DFT results

With MVS, we obtain for CClN (R3m) a hole mass (harmonic mean over directions) of 2.107 m_e.

Calculations on Ga<sub>4</sub>AlBAs<sub>4</sub>Sb<sub>2</sub> (Cm) with r2SCAN+SOC yield a hole mass (harmonic mean over directions) of 0.115 m_e.